Relaxed structures from a DFT study of a free-standing (001) film of 6 cation layers cut from polar orthorhombic (Pca21) HfO2; polar axis c, with 1 × (O replaced by NH) on each face per 26 Å² cell, faces named by its polarization as cut

They can include metastable forms, forms that only their symmetry keeps from distorting, and reference structures, such as a clean host or a free molecule. Many lattices were held, and may come from another functional. Learned potentials proposed many of the starting structures, and made any amorphous part.

A film (2 H, 12 Hf, 2 N and 22 O atoms), relaxed in r2SCAN+rVV10:
38
Lattice="5.0147 0 0 0 5.2247 0 0 0 31.1" pbc="T T F"
H 1.447 0.989 6.985
N 1.556 1.04 7.996
O 4.302 3.569 8.453
Hf 2.807 2.317 9.051
Hf 0.447 4.962 9.285
O 3.976 0.955 9.807
O 1.997 3.843 10.211
O 1.608 1.297 10.646
O 4.716 4.198 11.226
Hf 3.058 0.125 11.595
Hf 0.861 2.735 11.974
O 4.238 1.584 12.353
O 2.415 3.835 12.929
O 1.93 1.143 13.238
O 0.129 3.394 13.884
Hf 3.457 2.272 14.207
Hf 1.284 4.89 14.61
O 4.617 0.78 14.936
O 2.823 3.769 15.576
O 2.327 1.238 15.857
O 0.531 4.221 16.497
Hf 3.865 0.112 16.824
Hf 1.695 2.735 17.23
O 0.018 1.595 17.565
O 3.217 3.861 18.186
O 2.737 1.17 18.509
O 0.908 3.433 19.085
Hf 4.295 2.264 19.462
Hf 2.09 4.887 19.847
O 0.446 0.829 20.263
O 3.56 3.715 20.75
O 3.14 1.17 21.239
O 1.214 4.074 21.657
Hf 4.699 0.036 22.162
Hf 2.436 2.747 22.407
N 0.809 1.513 23.145
O 3.609 4.032 23.344
H 0.541 1.707 24.115

A film (2 H, 12 Hf, 2 N and 22 O atoms), relaxed in r2SCAN+rVV10:
38
Lattice="5.0147 0 0 0 5.2247 0 0 0 31.2" pbc="T T F"
H 0.298 4.588 6.979
O 2.71 2.356 7.904
N 0.243 4.76 7.986
Hf 1.476 1.102 8.798
Hf 3.908 3.537 9.048
O 2.717 5.058 9.618
O 0.017 1.954 9.957
O 2.516 2.28 10.507
O 4.851 4.396 10.815
Hf 3.615 0.755 11.365
Hf 1.088 3.103 11.743
O 2.326 4.684 12.22
O 0.047 1.494 12.682
O 2.566 1.882 13.068
O 0.268 3.923 13.52
Hf 1.502 0.31 13.984
Hf 4.004 2.616 14.399
O 2.789 4.232 14.841
O 0.051 1.022 15.339
O 2.544 1.43 15.678
O 4.817 3.444 16.17
Hf 3.603 5.061 16.615
Hf 1.092 2.142 17.03
O 2.31 3.763 17.478
O 0.026 0.564 17.961
O 2.548 0.959 18.329
O 0.272 2.989 18.792
Hf 1.501 4.576 19.268
Hf 4.003 1.685 19.648
O 2.775 3.282 20.146
O 0.092 0.178 20.553
O 2.593 0.485 21.036
O 4.907 2.641 21.388
Hf 3.685 4.124 21.96
Hf 1.187 1.418 22.194
O 2.413 2.879 22.876
N 4.971 0.088 23.21
H 4.946 5.19 24.221

A film (2 H, 12 Hf, 2 N and 22 O atoms), relaxed in r2SCAN+rVV10:
38
Lattice="5.0147 0 0 0 5.2247 0 0 0 31.5" pbc="T T F"
H 1.383 1.088 7.02
N 1.488 1.143 8.031
O 4.237 3.672 8.493
Hf 2.739 2.421 9.086
Hf 0.38 5.068 9.322
O 3.906 1.059 9.84
O 1.931 3.948 10.247
O 1.539 1.404 10.68
O 4.654 4.311 11.268
Hf 2.99 0.232 11.63
Hf 0.794 2.841 12.011
O 4.165 1.699 12.383
O 2.348 3.943 12.967
O 1.86 1.249 13.27
O 0.068 3.492 13.928
Hf 3.387 2.38 14.24
Hf 1.215 4.999 14.645
O 4.539 0.876 14.959
O 2.756 3.876 15.615
O 2.253 1.347 15.885
O 0.47 4.347 16.541
Hf 3.794 0.223 16.855
Hf 1.622 2.842 17.26
O 4.942 1.731 17.572
O 3.149 3.974 18.23
O 2.661 1.28 18.533
O 0.844 3.524 19.117
Hf 4.215 2.381 19.489
Hf 2.019 4.991 19.87
O 0.355 0.911 20.231
O 3.47 3.819 20.82
O 3.079 1.275 21.252
O 1.103 4.164 21.66
Hf 4.629 0.155 22.178
Hf 2.271 2.802 22.414
O 0.773 1.552 23.007
N 3.521 4.081 23.469
H 3.624 4.137 24.48
